Computed values

ScCuCr3O8 in P63mc
functional: r2SCAN meta-GGA
magnetic moment per atom: 0.5 Bohr magnetons per atom

W2MoGe3Si3 in I4mm, -2% equibiaxial strain in (001)
functional: DFT (PBEsol)
volume per atom: 14 A^3/atom

3R-WS2 in R3m, -3.6% biaxial strain in the (0001) plane, other dimensions held
functional: GFN1-xTB (tight binding)
average electron effective mass: 0.56 m₀

W4Mo3N7 in P3m1
functional: revTPSS
density of states within about 0.4 eV of the Fermi energy: 0.544 states/eV per atom

InGaPAs in R3m, -2.4% equibiaxial strain in (0001)
functional: DFT-LDA
ε_⊥ (normal to the (0001) plane): 1.361 %

Pb2ZrTiO6 in P4mm, -1% equibiaxial strain in (001)
functional: DFT (PBEsol)
calculated E_g (direct): 2.229 eV

HfSn3O8 in Pm, at the lattice parameters of HfTi3O8
functional: DFT (PBE)
mean nearest-neighbour (NN) spacing: 1.981 angstrom
mean distance d_avg of the 5 nearest atoms from the Sn site: 2.029 angstrom

TaNbN2 in P-3m1, P-3m1 atomic arrangement with 12% mixed pairs
functional: PET-MAD-S 1.6 (machine-learned potential)
volume per atom: 11 A^3/atom

AlBP2 in P3m1
functional: HSE06 hybrid DFT
calculated E_gap: 1.2 eV

CsRbCd2F6 in Fm-3m, +2% uniaxial strain parallel to [111]
functional: PET-OMat-S (machine-learned potential)
volume per atom: 19 A^3/atom

Ag2CuSn in Pmm2, -1.6% biaxial strain in the (001) plane
functional: DFT (PBEsol)
density of states within about 0.2 eV of the Fermi energy: 0.281 states/eV per atom
average of the two in-plane principal stresses (tension taken as positive): -1.688 GPa

Ba2RuTaO6 in P4/mmm
functional: DFT (PBE)
magnetic moment per atom: 0.1 Bohr magnetons per atom